Calculated properties

* titanium nitride bromide [P4/nmm]: r²SCAN formation enthalpy -1.57 eV atom⁻¹
* SnNbS2 [P63/mmc]: r²SCAN+rVV10 formation enthalpy -1.01 eV atom⁻¹
* Cu4SnP10 [R3m]: HSE06 formation enthalpy -0.19 eV atom⁻¹
* Ir2HfGa [Fm-3m]: PBEsol formation enthalpy -0.67 eV atom⁻¹
* mercurous sulfate [P2/c]: r²SCAN+rVV10 formation enthalpy -1.08 eV atom⁻¹; vs lab value: formation enthalpy = -741.99 kJ/mol (298 K)
* BiPo5Te4 [R-3m]: r²SCAN+rVV10 formation enthalpy -0.03 eV atom⁻¹
* SnBiAsTe [R3m]: r²SCAN formation enthalpy -0.14 eV atom⁻¹
* mercury titanate [R-3]: r²SCAN+rVV10 formation enthalpy -2.16 eV atom⁻¹
* Cs(OF2)(PF6) [P-1]: r²SCAN+rVV10 formation enthalpy -2.24 eV atom⁻¹
* CoVO4 [P2/c]: r²SCAN+U formation enthalpy -1.78 eV atom⁻¹
* Sr3PbHf4Ge4O20 [P-1]: r²SCAN formation enthalpy -2.88 eV atom⁻¹
* LaRh3O6 [Cmmm]: r²SCAN formation enthalpy -1.57 eV atom⁻¹
* AgGeAsSe3 [Cc]: r²SCAN formation enthalpy -0.17 eV atom⁻¹
* ZrNbC2 [P4/nmm]: r²SCAN formation enthalpy -0.81 eV atom⁻¹
* CoZn3 [P63/mmc]: r²SCAN formation enthalpy -0.01 eV atom⁻¹
* GaSe2 [Pnnm]: vdW-DF-cx formation enthalpy -0.39 eV atom⁻¹
* Ni5PdS4 [C2]: r²SCAN formation enthalpy -0.39 eV atom⁻¹
* Rb6PdGe4Cl24 [C2/m]: r²SCAN+rVV10 formation enthalpy -1.52 eV atom⁻¹
* K2ZnV2O7 [C2/c]: r²SCAN+U formation enthalpy -2.32 eV atom⁻¹
* Ga6W8Mo3Te5Se6S17 [P3]: r²SCAN+rVV10 formation enthalpy -0.73 eV atom⁻¹
* Ag9MgAl7Se16 [P-43n]: r²SCAN+rVV10 formation enthalpy -0.63 eV atom⁻¹
* Sc3Ti4Ge2N10 [P-3m1]: r²SCAN formation enthalpy -1.54 eV atom⁻¹
* Ca2Mg(CO3)3 [Pnma]: r²SCAN formation enthalpy -2.31 eV atom⁻¹
* La2Ga3AlN6 [P1]: PBEsol formation enthalpy -0.96 eV atom⁻¹